First-principles data

DFT-r2SCAN run on CoNa6Se4 (space group P63mc, No. 186) finished: lattice constant a = 9.257 Å, lattice constant c = 7.122 Å [lab value: a = 9.306, c = 7.167 Å (Na6ZnO4 type)]
r²SCAN+D3(BJ) run on Hf3ZrS4Te4 (space group Pm) finished: lattice constant a = 6.523 Å, lattice constant b = 3.769 Å, lattice constant c = 13.10 Å, density = 6.549 g/cm³, mean distance to the nearest neighbour = 2.642 Å, β of the conventional cell = 94.72 °
DFT-r2SCAN run on CdCu2SSnTe3 (space group Cm, No. 8), bismuth substituting for tellurium (site 2 of 2), sublattice concentration 1/12 finished: lattice constant a = 8.540 Å, lattice constant b = 8.644 Å, lattice constant c = 7.364 Å, mean distance from the doped site to its 4 nearest neighbours = 2.747 Å, change in volume per atom = 0.444 %
DFT-r2SCAN run on Cu3NiTe4 (space group P-43m), Se substituting for Te, 1 in 16 finished: lattice constant a = 5.752 Å, mean distance from the doped site to its 4 nearest neighbours = 2.353 Å, change in volume per atom = -1.075 %
DFT-r2SCAN run on InRh2Ta2 (space group I4/mmm, No. 139) finished: lattice constant a = 3.136 Å, lattice constant c = 17.16 Å, density = 13.43 g/cm³, mean distance to the nearest neighbour = 2.717 Å, shortest distance between two atoms = 2.669 Å
DFT-PBEsol run on AgGa4Ir3Sr2 (space group C222, No. 21), aluminum substituting for gallium (site 3 of 3), sublattice concentration 1/12 finished: lattice constant a = 6.089 Å, lattice constant b = 6.102 Å, lattice constant c = 10.32 Å, mean distance from the doped site to its 5 nearest neighbours = 2.523 Å, change in volume per atom = 0.094 %
DFT-r2SCAN run on HfO8Sn3 (space group P2, No. 3), fluorine substituting for oxygen (site 4 of 4), sublattice concentration 1/16 finished: lattice constant a = 4.836 Å, lattice constant b = 5.790 Å, lattice constant c = 5.282 Å, mean distance from the doped site to its 3 nearest neighbours = 2.226 Å, change in volume per atom = 2.892 %
DFT-HSE06 run on CaMo2O4 (space group Imma, No. 74), chromium substituting for molybdenum, sublattice concentration 1/8 finished: lattice constant a = 6.768 Å, lattice constant c = 7.366 Å, mean distance from the doped site to its 6 nearest neighbours = 2.024 Å, change in volume per atom = -0.913 %
DFT-r2SCAN run on Al3CoTi4 (space group Cm, No. 8), iridium substituting for cobalt, sublattice concentration 1/5 finished: lattice constant a = 10.66 Å, lattice constant b = 3.019 Å, lattice constant c = 9.153 Å, mean distance from the doped site to its 12 nearest neighbours = 2.757 Å, change in volume per atom = 0.730 %
DFT-r2SCAN run on As7GaIn6 (space group P1, No. 1), germanium substituting for arsenic (site 3 of 4), sublattice concentration 1/14 finished: lattice constant a = 6.054 Å, lattice constant b = 7.371 Å, lattice constant c = 9.587 Å, mean distance from the doped site to its 4 nearest neighbours = 2.602 Å, change in volume per atom = 0.115 %
r²SCAN+D3(BJ) run on In3Te4 (space group R-3m, No. 166), zinc substituting for indium (site 1 of 2), sublattice concentration 1/12 finished: lattice constant a = 4.251 Å, lattice constant c = 40.95 Å, mean distance from the doped site to its 6 nearest neighbours = 2.913 Å, change in volume per atom = -1.350 %
DFT-r2SCAN run on Ba3In2O6 (space group I4/mmm, No. 139), cesium substituting for barium (22-fold site), sublattice concentration 1/9 finished: lattice constant a = 4.187 Å, lattice constant c = 22.07 Å, mean distance from the doped site to its nearest neighbour = 2.720 Å, change in volume per atom = 1.212 %
DFT-HSE06 run on Cd9Hg6Se14Te (space group Cm, No. 8) finished: lattice constant a = 14.50 Å, lattice constant b = 13.13 Å, lattice constant c = 10.71 Å
DFT-HSE06 run on AgO3V (space group C2/c, No. 15), tantalum substituting for vanadium, sublattice concentration 1/8 (remark: doubtful: this method may have relaxed the cell to another structure than the given one) finished: lattice constant a = 10.96 Å, lattice constant b = 10.70 Å, lattice constant c = 5.856 Å
DFT-HSE06 run on monoclinic LaO4Ta, lead substituting for tantalum, 25% Pb substitution finished: lattice constant a = 7.748 Å, lattice constant b = 5.640 Å, lattice constant c = 7.834 Å, mean distance from the doped site to its 6 nearest neighbours = 2.153 Å, change in volume per atom = 2.743 %
DFT-r2SCAN run on Ag11CuSbSn3 (space group Pmm2, No. 25) finished: lattice constant a = 4.783 Å, lattice constant b = 11.87 Å, lattice constant c = 5.239 Å